Computed values

compound, space group, system, theory, remark, result, lab value
Mn2FeCo, "Pmm2, no. 25", -, LDA, doubtful, D(E) averaged from about 0.2 eV below to about 0.2 eV above EF 1.158 states/eV per atom; average electron speed at the Fermi level 2.736 10⁵ m/s, -
Zn3SeTe2, "P3m1, no. 156", -, PBE, without LO-TO splitting, highest-frequency Γ mode without LO–TO splitting 207 1/cm, -
Al2B4N5P, "Amm2, no. 38", -, rev-vdW-DF2, -, mean atomic volume 10.9 Å³/atom, -
ZrSnS2Se2, "C2, no. 5", uniaxially strained by +3% along [010], PBE, -, mean atomic volume 33.0 Å³/atom, -
B3P2As, "I-4m2, no. 119", uniaxially strained by -0.5% along [100], GFN1-xTB (tight binding), -, mean atomic volume 12.3 Å³/atom, -
ordered Hf0.75Ti0.25B, "Cmmm, no. 65", 9 GPa, PBE, -, D(E) averaged from about 0.2 eV below to about 0.2 eV above EF 0.503 states/eV per atom, -
AuAgSn2, "P3m1, no. 156", -, PBE, -, D(E) averaged from about 0.4 eV below to about 0.4 eV above EF 0.371 states/eV per atom, -
Si2GeO6, "C222, no. 21", ε_biax = +2.4% in the (100) plane, GLLB-SC, -, electron effective mass m* 0.60 m₀, -
MgGa2GeN4, "Pmm2, no. 25", "biaxially strained by +2% in the (001) plane, cell otherwise fixed", PET-MAD-S 1.6 (machine-learned potential), -, softest optical mode frequency at q = 0 (negative if unstable) 147.1 1/cm, -
Zn5Ga, P-6m2, -3% uniaxial strain along [1-100], PBEsol, "doubtful: the k-mesh, or the interpolation on it, may be too coarse", D(E) averaged from about 0.2 eV below to about 0.2 eV above EF 0.252 states/eV per atom, -
Ni2AsO5, "I41/amd, no. 141", -, PBE+U, -, formation energy from the elements -1.36 eV per atom, -
ordered Hf0.5Zr0.5O2, -, "2D form, uniaxially strained in-plane by +2%, normal to a shortest lattice vector", PW91, -, ionization potential 8.09 eV, -
bronze-phase TiO2, -, uniaxially strained by -2% along [010], PBE, -, longest center-to-vertex distance in the Ti coordination polyhedron 2.188 Å; mean lateral strain ε_lat 0.664 %, -
TiSi2O6, "C222, no. 21", "biaxially strained by -3% in the (001) plane, cell otherwise fixed", LDA, -, computed Eg (direct) 4.363 eV, -
FeNi3S8, R-3, -, LDA (VWN), -, computed band-gap energy 0.00 eV, -
wurtzite BAs, "P63mc, no. 186", ε_biax = -2.4% in the (0001) plane, r²SCAN, -, strain energy Es 21.20 meV per atom; direction-averaged in-plane stress σip (positive for tension) -10.72 GPa, -
TiNbO4, Pmn21, -1.2% biaxial strain in the (100) plane, PBEsol, -, longest center-to-vertex distance in the O coordination polyhedron 2.048 Å; perpendicular strain ε⊥ along the (100) normal 0.966 %, -
cubic PbZrO3, "Pm-3m, no. 221", relaxed from Pmmm, revTPSS, -, formation energy from the elements -2.46 eV per atom, -
alpha-quartz SiO2, -, 1.5 GPa, LDA, -, electron effective mass m* 0.49 m₀, "SiO2 (amorphous): electron mass 0.5 m_e (film, tunnelling effective mass, thermally grown thin oxide, Fowler-Nordheim tunnelling)"
SiGe, R-3m, "+1% biaxial strain in the (0001) plane, other dimensions held", PBEsol, -, strain energy Es 2.713 meV per atom; direction-averaged in-plane stress σip (positive for tension) 1.998 GPa, -
BiSb3Te6, "R3m, no. 160", uniaxially strained by -0.5% along [1-100], PBE+D3(BJ), -, mean atomic volume 31.9 Å³/atom, -
CaTi2Pb2, "P4/nmm, no. 129", -, MACE-MPA-0 (machine-learned potential), doubtful: it relaxed to a cell whose proportions differ from the given one's by over 8%, bulk modulus B 49 GPa, -
δ-WN, -, uniaxially strained by -0.8% along [1-100], SevenNet-0 (machine-learned potential), without LO-TO splitting, highest-frequency Γ mode without LO–TO splitting 309 1/cm, -
MnRh2O4, "Fd-3m, no. 227", -, PBE0, -, computed band-gap energy 3.47 eV, -